Computed values

Task: estimate the DFT (r2SCAN) result for an Ir substitutional on Ti (IrTi) in Pb$_2$ZrTiO$_6$ [R3m] (remark: the spin is unsure).
Answer: unpaired electrons (charge -1) 0.0, unpaired electrons (charge -5) 0.0, local moment on the Ir atom (charge +3, in its PAW sphere) 1.09 μB, local moment on the Ir atom (charge +2, in its PAW sphere) 1.47 μB, local moment on the Ir atom (charge +1, in its PAW sphere) 1.11 μB and local moment on the Ir atom (charge 0, in its PAW sphere) 0.64 μB